{"compound": "lead magnesium manganese chloride PbMgMn2Cl8", "space_group": "P2/m", "method": "r²SCAN+U+rVV10 shifted to the HSE06 gap", "static refractive index n(0)": 1.89, "electronic dielectric constant": 3.57, "refractive index n (λ = 589 nm)": 1.93, "birefringence Δn at long wavelengths": 0.043, "Δn at 589 nm": 0.046, "V-number": 30}
{"compound": "sodium barium uranium sulfide Na2BaU2S7", "space_group": "I4/mmm", "method": "r²SCAN+rVV10 shifted to the HSE06 gap", "static refractive index n(0)": 2.59, "electronic dielectric constant": 6.68, "refractive index n (λ = 589 nm)": 3.53, "birefringence Δn at long wavelengths": 0.015, "Δn at 589 nm": 0.654, "absorption threshold for vertical transitions at α = 1 μm⁻¹ [eV]": 2.03}
{"compound": "K2Zn2AsP", "space_group": "P-6m2", "method": "r²SCAN+rVV10 shifted to the HSE06 gap", "static refractive index n(0)": 2.69, "electronic dielectric constant": 7.25, "refractive index n (λ = 589 nm)": 3.15, "birefringence Δn at long wavelengths": 0.726, "Δn at 589 nm": 1.138, "absorption threshold for vertical transitions at α = 1 μm⁻¹ [eV]": 1.44}
{"compound": "yttrium copper telluride YCuTe2", "space_group": "Pnma", "method": "r²SCAN+rVV10 shifted to the HSE06 gap", "static refractive index n(0)": 3.18, "electronic dielectric constant": 10.1, "refractive index n (λ = 589 nm)": 4.38, "birefringence Δn at long wavelengths": 0.130, "Δn at 589 nm": 0.564, "absorption threshold for vertical transitions at α = 1 μm⁻¹ [eV]": 1.68}
{"compound": "NdNpO2I2", "space_group": "P4mm", "method": "r²SCAN+rVV10 shifted to the HSE06 gap", "static refractive index n(0)": 2.10, "electronic dielectric constant": 4.42, "refractive index n (λ = 589 nm)": 2.16, "birefringence Δn at long wavelengths": 0.126, "Δn at 589 nm": 0.148, "V-number": 25}
{"compound": "potassium chromium titanium selenide K2Cr2TiSe6", "space_group": "C2/m", "method": "r²SCAN+rVV10 shifted to the HSE06 gap", "static refractive index n(0)": 2.91, "electronic dielectric constant": 8.45, "refractive index n (λ = 589 nm)": 2.83, "birefringence Δn at long wavelengths": 0.640, "Δn at 589 nm": 0.109, "absorption threshold for vertical transitions at α = 1 μm⁻¹ [eV]": 1.41}
{"compound": "cesium sodium tungsten fluoride CsNaWF6", "space_group": "P-31c", "method": "r²SCAN+U shifted to the HSE06 gap", "static refractive index n(0)": 1.45, "electronic dielectric constant": 2.11, "refractive index n (λ = 589 nm)": 1.47, "birefringence Δn at long wavelengths": 0.007, "Δn at 589 nm": 0.005, "absorption threshold for vertical transitions at α = 1 μm⁻¹ [eV]": 6.09}
{"compound": "K2SrCd2Se4", "space_group": "C2/m", "method": "r²SCAN+rVV10 shifted to the HSE06 gap", "static refractive index n(0)": 2.21, "electronic dielectric constant": 4.91, "refractive index n (λ = 589 nm)": 2.39, "birefringence Δn at long wavelengths": 0.041, "Δn at 589 nm": 0.033, "absorption threshold for vertical transitions at α = 1 μm⁻¹ [eV]": 2.35}
{"compound": "rocksalt lead(II) selenide", "space_group": "Fm-3m", "method": "r²SCAN+rVV10 shifted to the HSE06 gap", "static refractive index n(0)": 4.10, "electronic dielectric constant": 16.8, "refractive index n (λ = 589 nm)": 5.34, "absorption threshold for vertical transitions at α = 1 μm⁻¹ [eV]": 0.93, "theoretical absorption onset relative to the band gap [eV]": 0.22, "absorption threshold for vertical transitions at α = 10 μm⁻¹ [eV]": 1.77, "expt.": "refractive index = 4.74 (at 10420 nm), electronic permittivity = 22.9 (NaCl type, 300 K)"}
{"compound": "Cs2RbWF6", "space_group": "Fm-3m", "method": "r²SCAN+U shifted to the HSE06 gap", "static refractive index n(0)": 1.56, "electronic dielectric constant": 2.42, "refractive index n (λ = 589 nm)": 1.57, "V-number": 60, "absorption threshold for vertical transitions at α = 1 μm⁻¹ [eV]": 5.42, "theoretical absorption onset relative to the band gap [eV]": 2.66}
{"compound": "lanthanum manganese tin selenide La2MnSnSe5", "space_group": "Cmc21", "method": "r²SCAN+rVV10 shifted to the HSE06 gap", "static refractive index n(0)": 3.13, "electronic dielectric constant": 9.81, "refractive index n (λ = 589 nm)": 3.85, "birefringence Δn at long wavelengths": 0.010, "Δn at 589 nm": 0.128, "absorption threshold for vertical transitions at α = 1 μm⁻¹ [eV]": 1.60}
{"compound": "GaOF", "space_group": "Fddd", "method": "r²SCAN shifted to the HSE06 gap", "static refractive index n(0)": 1.77, "electronic dielectric constant": 3.12, "refractive index n (λ = 589 nm)": 1.79, "birefringence Δn at long wavelengths": 0.021, "Δn at 589 nm": 0.021, "V-number": 52}
{"compound": "C19H10ClNO4", "space_group": "Cc", "method": "r²SCAN+rVV10 shifted to the HSE06 gap", "static refractive index n(0)": 2.02, "electronic dielectric constant": 4.10, "refractive index n (λ = 589 nm)": 2.37, "birefringence Δn at long wavelengths": 0.574, "Δn at 589 nm": 0.628, "absorption threshold for vertical transitions at α = 1 μm⁻¹ [eV]": 1.98}
{"compound": "FrGeF5", "space_group": "Imma", "method": "r²SCAN shifted to the HSE06 gap + spin-orbit coupling", "static refractive index n(0)": 1.45, "electronic dielectric constant": 2.09, "refractive index n (λ = 589 nm)": 1.45, "birefringence Δn at long wavelengths": 0.011, "Δn at 589 nm": 0.012, "V-number": 86}
{"compound": "C4HF3N2O", "space_group": "P21/c", "method": "r²SCAN+rVV10 shifted to the HSE06 gap", "static refractive index n(0)": 1.71, "electronic dielectric constant": 2.94, "refractive index n (λ = 589 nm)": 1.76, "birefringence Δn at long wavelengths": 0.305, "Δn at 589 nm": 0.324, "V-number": 21}
{"compound": "bismuth magnesium ruthenium oxide BiMgRuO6", "space_group": "P-31c", "method": "r²SCAN shifted to the HSE06 gap", "static refractive index n(0)": 2.77, "electronic dielectric constant": 7.66, "refractive index n (λ = 589 nm)": 3.79, "birefringence Δn at long wavelengths": 0.673, "Δn at 589 nm": 1.821, "absorption threshold for vertical transitions at α = 1 μm⁻¹ [eV]": 1.95}